Simulation summary

| compound | case | theory | remark | result |
|---|---|---|---|---|
| clean (100) surface of TiN | tricarbonyl(trimethylenemethane)ruthenium adsorbed on a full inhibitor layer of trichloro(propyl)silane (bound by Si(nPr)Cl3 → SiC3H7Cl2* + Cl*; 1.7 per nm²), 1.78 nm² cell | transition-state theory on r2SCAN+rVV10 | not checked against measurements; with estimated vibrations | Arrhenius E_des for intact molecular desorption at 250 °C 1.16 eV; log10(ν_des / s⁻¹) for desorption of the intact molecule at 250 °C 19.3; log10[k_des,mol (s⁻¹)] at 150 °C 5.5; log10[k_des,mol (s⁻¹)] at 250 °C 8.2; log10[k_des,mol (s⁻¹)] at 350 °C 10.0 |
| the gas-phase reaction B(NH2)3 → B(NH2)2 + NH2 | - | a collision-limit estimate on PBE0-D3(BJ) | not checked against measurements | maximum possible log10 k∞ at 200 °C, k∞ in s⁻¹ -37.8; maximum possible log10 k∞ at 300 °C, k∞ in s⁻¹ -28.1; maximum possible log10 k∞ at 400 °C, k∞ in s⁻¹ -21.2 |
| amorphous Al₂O₃ with 7.2 OH/nm² | reaction O-H* + Ru(tmm)(CO)3 → O-Ru(CO)3(tmm·H)* (Ru(tmm)(CO)3 = tricarbonyl(trimethylenemethane)ruthenium) at a full inhibitor layer of butylphosphonic acid (bound by BuPO3H2 + OH* → PC4H10O3* + H2O; 5.4 per nm²), less one molecule per cell,, 1.11 nm² cell, gas at 10 Pa | transition-state theory on optB88-vdW//r2SCAN+rVV10 | not checked against measurements; from a constrained structure, not a true saddle; one patch of a glass that a learned potential made; the reference layer relaxed to a lower form; the slab has a lower form; with estimated vibrations | log10 of the forward rate constant from the adsorbed state (s⁻¹) at 250 °C -61.1 |
| clean C54 TiSi₂(001) surface | C atom (in C4F3; bonded to 2 C, and to Si and Ti of the surface) of reacted hexafluorobutadiene (split into C4F3 (on Si and Ti) and 3 × F (on Ti)), coverage 0.64 per nm² | r2SCAN ΔSCF on r2SCAN+rVV10 geometries | not checked against measurements; the thin slab distorts; the surface is metastable, as it has a lower form; other products may be lower | core-level C 1s binding-energy shift (relative to C bonded to 2 C and F in gaseous C4F6, after adding the adsorbate-free surface's work function) -6.82 eV; initial-state part of the C 1s shift (relative to C bonded to 2 C and F in gaseous C4F6, after adding the adsorbate-free surface's work function) -3.10 eV; final-state (screening) part of the C 1s shift (relative to C bonded to 2 C and F in gaseous C4F6, after adding the adsorbate-free surface's work function) -3.72 eV |